Computed values

La2BiS (11-20) surface (space group R-3m, No. 166), 10.9 Å film; r²SCAN+SOC; vacuum work function 2.95 eV
MoAl2 (space group Cmcm), (001) surface, 9.2 Å film; DFT (PBEsol); vacuum work function 4.41 eV
FeCo2Pt3Ni2 (110) surface (space group P4mm, No. 99), 9.4 Å film; DFT (PBEsol); vacuum work function 5.19 eV
Ti6Bi2N, (0001)-oriented film, about 14 Å thick (on the ordered crystal's own axes), with Sc for the outermost Bi; DFT (PBEsol); vacuum work function 4.24 eV
Pd8SbTe2, (100)-oriented film, about 7 Å thick (on the ordered crystal's own axes); MVS; vacuum work function 4.64 eV
LaRuNiAs2 (space group P4/nmm), (100) surface, 6.4 Å film; r2SCAN meta-GGA; vacuum work function 3.93 eV
RhNi (100) surface (space group I4_1/amd, No. 141), 5.4 Å film; HSE06 hybrid DFT (remark: doubtful); vacuum work function 4.54 eV
ZnAl (space group P4/nmm), (100) surface, 7.0 Å film; HISS; vacuum work function 3.90 eV
CaAgGe2, (010)-oriented film, about 8 Å thick (on the ordered crystal's own axes); DFT (PBEsol); vacuum work function 4.07 eV
CuSn2 (space group Pnma), (001) surface, 11.7 Å film; r²SCAN+SOC; vacuum work function 4.58 eV
Ga2V2O7 (010) surface (space group C2/m, No. 12), 4.3 Å film; DFT-LDA; vacuum work function 4.62 eV
LaZnGa3 (001) surface (space group P2_1/m, No. 11), 22.8 Å film; DFT (PBEsol); vacuum work function 4.45 eV
IrCo5 (10-10) surface (space group P-62m, No. 189), 3.8 Å film; r2SCAN meta-GGA; vacuum work function 4.46 eV
FePTe (001) surface (space group P2_1/c, No. 14), 13.7 Å film; HSE06 hybrid DFT; vacuum work function 4.74 eV
NiSi (space group Pmmn), (100) surface, 8.8 Å film; r2SCAN meta-GGA; vacuum work function 4.85 eV [measured: NiSi (Pnma): work function 4.82 eV]
PtAg5 (10-10) surface (space group P-62m, No. 189), 8.5 Å film; r²SCAN+SOC; vacuum work function 4.18 eV
Pd4Au3Sn2 (100) surface (space group C2/m, No. 12), 8.4 Å film; r²SCAN+SOC; vacuum work function 4.62 eV
ordered TiSnS0.5Se3.5 (space group Cm, No. 8), freestanding sheet, 2 layers; DFT-LDA (remark: doubtful); vacuum work function 6.00 eV
ordered Hf0.5Ti0.5N (010) surface (space group Pmmn, No. 59), 6.6 Å film; DFT (PBEsol); vacuum work function 2.52 eV
RhSnTe (001) surface (space group P2_1/c, No. 14), 12.0 Å film; r2SCAN meta-GGA; vacuum work function 4.53 eV
PdIn2, (111)-oriented film, about 7 Å thick, with Cd for the outermost In; DFT (PBEsol) (remark: doubtful); vacuum work function 3.92 eV
Ti2ZnGe3 (110) surface (space group Amm2, No. 38), 7.7 Å film; r²SCAN+D3(BJ); vacuum work function 4.27 eV
MoPt (space group P4/mmm), (101) surface, 6.8 Å film; r²SCAN+SOC; vacuum work function 5.16 eV
MgHfBi (100) surface (space group P4/nmm, No. 129), 10.8 Å film; r²SCAN+SOC; vacuum work function 3.96 eV
RuCo2Al, (110) film, about 8 Å thick; DFT (PBEsol); vacuum work function 4.98 eV
Y2Pt2In3 (001) surface (space group C2/m, No. 12), 6.8 Å film; HISS; vacuum work function 4.18 eV
Zr2PdNi2, (100)-oriented film, about 10 Å thick (on the ordered crystal's own axes), with Au for the outermost Ni; BEEF-vdW; vacuum work function 3.98 eV
Hf6ZrTi2 (11-20) surface (space group P6/mmm, No. 191), 9.7 Å film; HSEsol; vacuum work function 4.41 eV
V, (111) film, about 8 Å thick, with Ta for the outermost V; r2SCAN meta-GGA; vacuum work function 3.16 eV
Sc3BiTe2 (110) surface (space group I4/mmm, No. 139), 8.8 Å film; TM; vacuum work function 3.38 eV
CrRu2Zn (110) surface (space group P4/mmm, No. 123), 6.1 Å film; HISS; vacuum work function 4.99 eV
Sc2N (11-20) surface (space group R-3m, No. 166), 9.6 Å film; SOGGA; vacuum work function 3.08 eV